Simulation summary

SrBiPaO2 (space group I4mm) was studied in r2SCAN, where its heat of formation equals -2.71 eV atom⁻¹.

Within r2SCAN, monoclinic Eu2Os2Si2B (space group C2/m, No. 12) is found to have a heat of formation of -0.63 eV atom⁻¹.

tetragonal Mg5Rh4Ir (space group P4/mmm, No. 123) was studied in r2SCAN, where its heat of formation equals -0.43 eV atom⁻¹.

Within r2SCAN, tetragonal UCuP2 (space group I4/mmm, No. 139) is found to have a heat of formation of -0.80 eV atom⁻¹.

hexagonal SrMgRh (space group P-62m, No. 189) was studied in r2SCAN, where its heat of formation equals -0.28 eV atom⁻¹.

tetragonal MgIn2Te4 (space group P-42m, No. 111) was studied in r2SCAN+rVV10, where its heat of formation equals -0.60 eV atom⁻¹.

WRhIr (space group P21/m) was studied in r2SCAN, where its heat of formation equals -0.27 eV atom⁻¹.

Within r2SCAN, FeNi5Pt6 (space group Cmmm) is found to have a heat of formation of -0.19 eV atom⁻¹.

Within r2SCAN+rVV10, trigonal CsAu3Se2 (space group P-3m1, No. 164) is found to have a heat of formation of -0.48 eV atom⁻¹.

orthorhombic Sr2Zn3Al5 (space group Ibam, No. 72) was studied in r2SCAN, where its heat of formation equals -0.30 eV atom⁻¹.

Within r2SCAN, tetragonal MoFeNiPt (space group I-4m2, No. 119) is found to have a heat of formation of -0.12 eV atom⁻¹.

tetragonal Zr5FeZn4 (space group P4/mmm, No. 123) was studied in r2SCAN, where its heat of formation equals -0.27 eV atom⁻¹.

Within r2SCAN+rVV10, monoclinic KOsOCl4 (space group C2/m, No. 12) is found to have a heat of formation of -1.28 eV atom⁻¹.

triclinic Rb2HgAcF8 (space group P-1, No. 2) was studied in r2SCAN, where its heat of formation equals -2.92 eV atom⁻¹.

Within r2SCAN, tetragonal Ni3ZnAl2 (space group P4/mmm, No. 123) is found to have a heat of formation of -0.54 eV atom⁻¹.

hexagonal ZrTaB4 (space group P6/mmm, No. 191) was studied in r2SCAN, where its heat of formation equals -0.89 eV atom⁻¹.

Within r2SCAN+rVV10, monoclinic C4H14Cl4N2Sn (space group P2_1/c, No. 14) is found to have a heat of formation of -0.46 eV atom⁻¹.

Within r2SCAN+rVV10, monoclinic Y4Bi2TeSe (space group P2/m, No. 10) is found to have a heat of formation of -1.45 eV atom⁻¹.

Within r2SCAN, monoclinic KY2OsO6 (space group P2_1/c, No. 14) is found to have a heat of formation of -2.55 eV atom⁻¹.

orthorhombic Ti6Co2Ni (space group Fmmm, No. 69) was studied in r2SCAN, where its heat of formation equals -0.26 eV atom⁻¹.

orthorhombic La3Hf2O4N3 (space group Imm2, No. 44) was studied in r2SCAN, where its heat of formation equals -2.81 eV atom⁻¹.

TiNb4In (space group Cmmm) was studied in r2SCAN, where its heat of formation equals -0.10 eV atom⁻¹.

triclinic CdAuO2 (space group P-1, No. 2) was studied in r2SCAN, where its heat of formation equals -0.71 eV atom⁻¹.

tetragonal Li2CePuF8 (space group I-4, No. 82) was studied in r2SCAN+U, where its heat of formation equals -3.92 eV atom⁻¹.

Within r2SCAN, orthorhombic V4P2N (space group Pbam, No. 55) is found to have a heat of formation of -0.99 eV atom⁻¹.

Within r2SCAN+rVV10, C40H20F10O6 (space group P-1) is found to have a heat of formation of -0.32 eV atom⁻¹.

Within r2SCAN+U, tetragonal K4Ni3F10 (space group I4/mmm, No. 139) is found to have a heat of formation of -2.71 eV atom⁻¹.

Within r2SCAN+U, tetragonal CdNi2F6 (space group P4_2/mnm, No. 136) is found to have a heat of formation of -2.34 eV atom⁻¹.

Within r2SCAN+rVV10, monoclinic NaAcSiSe4 (space group P2_1/m, No. 11) is found to have a heat of formation of -1.42 eV atom⁻¹.

Within r2SCAN, orthorhombic Cu3GeS4 (space group Pmn2_1, No. 31) is found to have a heat of formation of -0.42 eV atom⁻¹.

Within r2SCAN, HgZnF5 (space group C2/c) is found to have a heat of formation of -1.80 eV atom⁻¹.

cubic Ca3P2 (space group Ia-3, No. 206) was studied in r2SCAN+rVV10, where its heat of formation equals -1.30 eV atom⁻¹. Measurements on Ca3P2 (phase not stated) find a formation enthalpy of -506.5 kJ/mol (298 K, relative to white phosphorus).